DFT results

At the SCAN level, a nanosheet of ordered GaSe$_{0.5}$S$_{0.5}$ (P3m1) (3-layer) shows a computed lowest direct band-gap energy E$_{dir}$ of 1.724 eV. At the r2SCAN+rVV10 level, a nanosheet of 3R-MoSe$_2$ (4-layer) (remark: doubtful) shows an E$_{vac}$ − E$_{VBM}$ of 5.21 eV. According to DFT-PBEsol, a P substitutional on Te (PTe) (next to 1 Hf and 2 Pt) in a sheet of PtHfSe$_3$Te (25% P doping) has a near-Fermi-level density of states (DOS, window half-width ≈ 0.4 eV) of 0.180 states/eV per atom. At the SCAN level, Ga$_2$In$_4$P$_3$As$_3$ (P3m1) shows a computed max. energy gap near E$_F$ of 0.251 eV and a computed occupied-unoccupied gap of 0.251 eV. At the MACE-MPA-0 (machine-learned potential) level, a neutral N interstitial ($\mathrm{N_{i}}$) in Co (Fm$\bar{3}$m) (27 atoms per supercell, pure elements as reference) shows a defect formation enthalpy ΔH$_f$ of 0.73 eV. According to PET-OMat-S (machine-learned potential), a neutral Cd-on-Te antisite (next to 2 Cd and 2 Zn) in MgCdZn2Te4 (P-4m2) (32-atom cell, from the pure elements) has a defect formation enthalpy ΔH$_f$ of 2.80 eV. At the DFT-PBEsol level, an Al substitutional on Ge (AlGe) (next to 2 Se and 1 Te) in a sheet of ordered GeSe$_{0.75}$Te$_{0.25}$ (substitution level 1/16) (remark: doubtful) shows a cell spin magnetic moment of 0.500 Bohr magnetons and a maximum atom-resolved spin moment of 0.070 Bohr magnetons. At the DFT-PBEsol level, L12 FePd$_3$ shows a lattice parameter a of 3.832 angstrom. Experiment gives it a = 3.84 Å (L1_2 (AuCu3 type)).